Computed values

| Compound | Space group | System | Functional | Result |
|---|---|---|---|---|
| Nb3CrN4 | Imm2 | at 12 GPa | PBEsol | lattice parameter a 2.854 Å; lattice parameter b 11.05 Å; c-axis length 4.914 Å; D$_{calc}$ 8.286 g/cc; average nearest-neighbor distance ⟨d$_{NN}$⟩ 2.113 Å; minimum distance from Nb to its nearest neighbors 2.120 Å |
| La$_{2}$ScAlO$_{6}$ | #148 | biaxial ε$_{∥}$ = +0.8%, (0001) plane | PBEsol | lattice parameter a 5.601 Å; c-axis length 13.29 Å; D$_{calc}$ 6.152 g/cc; average nearest-neighbor distance ⟨d$_{NN}$⟩ 2.033 Å; minimum distance from O to its nearest neighbors 1.920 Å; maximum distance from O to its first-shell neighbors 2.078 Å |
| WSnTe$_{4}$ | #156 | - | r2SCAN+rVV10 | lattice parameter a 3.857 Å; c-axis length 13.69 Å; D$_{calc}$ 7.653 g/cc; average nearest-neighbor distance ⟨d$_{NN}$⟩ 2.835 Å |
| PtNiGeSi | #6 | biaxial ε$_{∥}$ = +3%, (100) plane | PBEsol | lattice parameter a 5.279 Å; lattice parameter b 3.598 Å; c-axis length 6.091 Å; D$_{calc}$ 10.18 g/cc; average nearest-neighbor distance ⟨d$_{NN}$⟩ 2.372 Å; minimum distance from Ge to its nearest neighbors 2.403 Å |
| Bi$_{2}$TiFeO$_{6}$ | #38 | biaxial ε$_{∥}$ = -1.5%, (001) plane | PBE | lattice parameter a 7.052 Å; lattice parameter b 6.234 Å; c-axis length 7.039 Å; D$_{calc}$ 6.629 g/cc; average nearest-neighbor distance ⟨d$_{NN}$⟩ 1.934 Å; minimum distance from Ti to its nearest neighbors 1.808 Å |
| SnGeTe2 | P4/mmm | - | PBEsol | lattice parameter a 4.313 Å; c-axis length 6.101 Å; D$_{calc}$ 6.534 g/cc; average nearest-neighbor distance ⟨d$_{NN}$⟩ 3.050 Å |
| CsRbSr2I6 | P4/mmm | - | PBEsol | lattice parameter a 6.333 Å; c-axis length 12.67 Å; D$_{calc}$ 3.776 g/cc; average nearest-neighbor distance ⟨d$_{NN}$⟩ 3.427 Å; minimum distance from Cs to its nearest neighbors 4.478 Å; maximum distance from Cs to its first-shell neighbors 4.489 Å |
| SnGe3S2Se2 | - | sheet | PBE | lattice parameter a 4.339 Å; lattice parameter b 7.863 Å; average nearest-neighbor distance ⟨d$_{NN}$⟩ 2.505 Å; z$_{max}$ − z$_{min}$ of the atomic positions 2.696 Å |
| ordered Ge$_{0.5}$Si$_{0.5}$O$_{2}$ | #5 | biaxial ε$_{∥}$ = -2.4%, (001) plane | PBE | lattice parameter a 4.923 Å; lattice parameter b 8.770 Å; c-axis length 8.594 Å; D$_{calc}$ 2.949 g/cc; average nearest-neighbor distance ⟨d$_{NN}$⟩ 1.657 Å; minimum distance from Ge to its nearest neighbors 1.742 Å |
| NbW$_{3}$Se$_{5}$Te$_{3}$ | #8 | biaxial ε$_{∥}$ = +3%, (100) plane | PBE+D3(BJ) | lattice parameter a 26.32 Å; lattice parameter b 3.501 Å; c-axis length 6.063 Å; D$_{calc}$ 8.688 g/cc; average nearest-neighbor distance ⟨d$_{NN}$⟩ 2.606 Å; minimum distance from Te to its nearest neighbors 2.724 Å |
| Sn$_{5}$Si$_{7}$ | #8 | biaxial ε$_{∥}$ = +1%, (001) plane | r2SCAN | lattice parameter a 18.42 Å; lattice parameter b 4.200 Å; c-axis length 8.338 Å; D$_{calc}$ 4.182 g/cc; average nearest-neighbor distance ⟨d$_{NN}$⟩ 2.493 Å; minimum distance from Si to its nearest neighbors 2.371 Å |
| ordered SnZr$_{0.5}$Ti$_{0.5}$O$_{3}$ | #38 | biaxial ε$_{∥}$ = +1.5%, (001) plane | r2SCAN | lattice parameter a 7.956 Å; lattice parameter b 5.903 Å; c-axis length 5.954 Å; D$_{calc}$ 5.612 g/cc; average nearest-neighbor distance ⟨d$_{NN}$⟩ 1.971 Å; minimum distance from Sn to its nearest neighbors 2.151 Å |